DFT results

Li2CuO2(001) surface (C2/m), outermost layer Li, subsurface O | DFT (r2SCAN) | outer atoms move out from slab middle (Li) -0.04 Å
HgTe (P3221) | r²SCAN+rVV10 | formation energy -0.15 eV per atom; vs experimental value: HgTe (F-43m): formation enthalpy -33.9 kJ/mol (298 K)
scheelite-type SrMoO4 (I41/a), neutral Sr vacancy, Sr-rich | DFT (r2SCAN) | formation energy 11.55 eV
tetragonal Sr2MgWO6(101) surface, outermost layer half a layer of Mg, subsurface O | DFT (r2SCAN) | tensile surface stress averaged over directions -1.3 N/m
Cs2TeO4(101) surface (Pnma), outermost layer 2 O, subsurface Cs, from the bulk band edges | hybrid DFT (HSE06) | ionization energy 7.21 eV
rutile GeO2 (P4_2/mnm), vacancy–vacancy complex (V_O–V_Ge) | hybrid DFT (HSE06) (remark: v_Ge–v_O(+2) can rearrange into a lower defect; the host may rearrange around v_Ge–v_O(+2); a lower state of v_Ge–v_O(+2) may be missing; the host may rearrange around v_Ge–v_O(+1); v_Ge–v_O can rearrange into a lower defect) | transition level above valence band (+2/+1) 0.82 eV | transition level below conduction band (+2/+1) 2.92 eV
gamma-B, vacancy (V_B), 4g (0.33, 0.98, 0) | r²SCAN with HSE06 band edges | zero phonon line (electron capture at charge +1) 1.12 eV | relaxation energy (electron capture at charge +1) 0.20 eV | mean phonon energy (electron capture at charge +1) 76 meV | lower bound on the Huang Rhys factor (electron capture at charge +1) 2.6 | classical barrier to nonradiative capture (electron capture at charge +1) 1.09 eV | emission peak if radiative (electron capture at charge +1) 0.93 eV
GdTi0.875Al0.125O3 (Pnma), randomly substituted solid solution | r²SCAN+U | formation energy -3.56 eV per atom
V3Te4 (C2/m), (110) surface, ending in Te over V and Te | DFT (r2SCAN) | tensile surface stress averaged over directions 0.1 N/m
ordered Ge0.5Si0.5S2 (I-4), sulfur-site fluorine (F_S) | r²SCAN with HSE06 band edges | unpaired electrons (charge +1) 0.00 | unpaired electrons (charge 0) 1 | unpaired electrons (charge -1) 0.00
Ra2SrSe3 (P-3m1), selenium vacancy (V_Se), 2d (1/3, 2/3, z) with z = 0.85 | r²SCAN+rVV10 with HSE06 band edges (remark: further charges may be stable) | unpaired electrons (charge +2) 0.00 | unpaired electrons (charge +1) 1 | unpaired electrons (charge 0) 0.00
Si0.969Ti0.031C (F-43m), randomly substituted solid solution | hybrid DFT (HSE06) | calculated band gap with spin-orbit coupling 2.31 eV | calculated gap bowing -1.52 eV
Ba2GeTe2Se2 (P21/m), F on Te's site, site 2e at 0.61 0.25 0.91 | r²SCAN+rVV10 with HSE06 band edges | transition level above valence band (+1/0) 0.73 eV | transition level below conduction band (+1/0) 0.83 eV | transition level above valence band (0/-1) 0.76 eV | transition level below conduction band (0/-1) 0.80 eV
Cu2CdSiS4 (Pmn2_1), copper-on-silicon antisite defect (Cu_Si) | r²SCAN with HSE06 band edges (remark: further charges may be stable) | unpaired electrons (charge 0) 1 | unpaired electrons (charge -1) 2 | unpaired electrons (charge -2) 1
Ba2CoSi2O7 (P-421m), (001) surface, ending in 2 Ba over 2 O, from the bulk band edges | hybrid DFT (HSE06) | electron affinity -2.15 eV
cubic InP (F-43m), vacancy–magnesium complex (V_In–Mg_In) | hybrid DFT (HSE06) (remark: Mg_In–v_In(0) can rearrange into a lower defect; the host may rearrange around Mg_In–v_In(0); Mg_In–v_In can rearrange into a lower defect; shallow levels aren't counted) | highest stable charge 0 e